Simulation summary

| Compound | Symmetry | Functional | Result |
|---|---|---|---|
| C₂₂H₂₈N₂NiO₁₀ | P1̄, triclinic | r²SCAN+rVV10 | N local moment 0.04 μB; Ni local moment 1.65 μB |
| Ba₆PtAu₅ | Cmmm, orthorhombic | DFT (r2SCAN) | Ba–Pt nearest-neighbor distance 3.36 Å; Ba–Au nearest-neighbor distance 3.38 Å |
| FrCeS₂ | R3̄m, rhombohedral | r²SCAN+rVV10 | density-of-states mass of conduction electrons 0.90 mₑ; 300 K effective density of conduction-band states NC 2.1e+19 cm^-3; energy separation to the next conduction band of the same spin 0.22 eV; E_CBM(opposite spin) − E_CBM 0.12 eV; hole mass 38 mₑ; valence band DOS mass 21 mₑ |
| Pu2Si2O7 | C2/m | r²SCAN+U | ΔEf -3.37 eV atom⁻¹ |
| Na₅NpS₅ | C2/m, monoclinic | hybrid DFT (HSE06) | computed energy band gap 1.75 eV |
| Na₂U₂HfSe₆ | C2/m, monoclinic | r²SCAN+rVV10 | magnitude of e²qQ/h at the Hf site 425 MHz; highest ν_NQR(Hf) 88.0 MHz |
| Fe₄NiRh₅ | P4/mmm, tetragonal | DFT (r2SCAN) | interband imaginary permittivity ε″ at 0.5 eV 27; interband imaginary permittivity ε″ at 0.75 eV 32; interband imaginary permittivity ε″ at 1 eV 35; interband imaginary permittivity ε″ at 1.25 eV 30; interband imaginary permittivity ε″ at 1.5 eV 30; interband imaginary permittivity ε″ at 2 eV 29 |
| Rb₂ZrI₄Br₂ | I4/mmm, tetragonal | r²SCAN+rVV10 | avg. Bader vol. (Rb) 31.0 Å3; avg. Bader vol. (Zr) 13.5 Å3; avg. Bader vol. (I) 49.5 Å3; avg. Bader vol. (Br) 39.4 Å3 |
| BaSb₂ | P2₁/m, monoclinic | r²SCAN+rVV10 | V/N 35.3 Å³ per atom |
| Li3BS3 | Pnma | DFT (r2SCAN) | K0 28 GPa |
| ScInGeBr₆ | P312, trigonal | hybrid DFT (HSE06) | computed Eg^dir 3.16 eV; computed Eg^SOC 2.97 eV |
| CaAg₆Al₄ | P6̄m2, hexagonal | DFT (r2SCAN) | lightness in the CIE L*a*b* color space 86; CIELAB a* 2; CIE b* 5; CIE 1976 a,b chroma 5 |
| RbAg₂Be₂F₇ | R32, rhombohedral | DFT (r2SCAN) | effective mass of holes in the a–b plane 22 mₑ |
| KYGeSe3 | P21/m | r²SCAN+rVV10 shifted to the HSE06 gap | refractive index n for 589 nm light polarised at 22° to the c axis 2.57; refractive index at 589 nm for light polarized at 40° to a 2.69; refractive index nb at 589 nm 4.15 |
| V₂IrB₂ | Pnnm, orthorhombic | DFT (r2SCAN) | product of resistivity and electron mean free path along the least favourable axis 20.5 ×10⁻¹⁶ Ω m² |
| BaCaAuSb | F4̄3m, cubic | r²SCAN+rVV10 shifted to the HSE06 gap | linear absorption coefficient (direct transitions, 589 nm) 38 per μm; photovoltaic efficiency limit of a 0.5 μm film from direct optical transitions 17.0 % |
| TaNbS | P4/nmm, tetragonal | DFT (r2SCAN) | N(EF) with SOC 0.58 per eV per atom; cohesion energy calculated with SO coupling 6.37 eV atom⁻¹ |
| Ca₂Ir₃Zn | R3̄m, rhombohedral | DFT (r2SCAN) | Vzz(Ca) -0.92 ×10²¹ V/m²; calcium electric field gradient (EFG) asymmetry parameter 0.00; magnitude of e²qQ/h at the Ca site 0.908 MHz; highest ν_NQR(Ca) 0.195 MHz; Vzz(Zn) -8.14 ×10²¹ V/m²; zinc electric field gradient (EFG) asymmetry parameter 0.00 |
| Ba₃Ag₂PuO₉ | P3̄m1, trigonal | DFT (r2SCAN) | unscreened plasma frequency 1.55 eV; vF,rms 3.11 ×10⁵ m/s; ρλ 67.7 ×10⁻¹⁶ Ω m²; minimum plasma energy ħω_p 0.48 eV; highest plasma frequency ωp in any direction 1.87 eV; figure of merit ρλ along the optimal transport axis 47.2 ×10⁻¹⁶ Ω m² |
| Sr₂CrTaO₆ | Fm3̄m, cubic | r²SCAN+U | Vzz(Sr) -0.006 ×10²¹ V/m²; strontium electric field gradient (EFG) asymmetry parameter 0.00; magnitude of e²qQ/h at the Sr site 0.043 MHz; highest ν_NQR(Sr) 0.007 MHz; Vzz(Cr) 0.049 ×10²¹ V/m²; chromium electric field gradient (EFG) asymmetry parameter 0.00 |
| Ti₆MnAl₃ | P2₁/m, monoclinic | DFT (r2SCAN) | magnetic moment per atom 0.00 μB per atom |
| K₄TcO₅ | I4, tetragonal | DFT (r2SCAN) | magnetization 0.067 T |
| CaLa2Sn | P4/mmm | DFT (r2SCAN) | magnitude of e²qQ/h at the La site 48.5 MHz; highest ν_NQR(La) 10.3 MHz; Vzz(Sn) -2.09 ×10²¹ V/m²; tin electric field gradient (EFG) asymmetry parameter 0.00 |
| Ni₅Sb | Cmme, orthorhombic | DFT (r2SCAN) | n(Ni 3d) per atom summed over filled states 8.9; normalized first moment of the occupied Ni 3d projected density of states about EF -2.02 eV; n(Sb 5s) per atom summed over filled states 1.6; normalized first moment of the occupied Sb 5s projected density of states about EF -11.23 eV; n(Sb 5p) per atom summed over filled states 3.6; normalized first moment of the occupied Sb 5p projected density of states about EF -5.45 eV |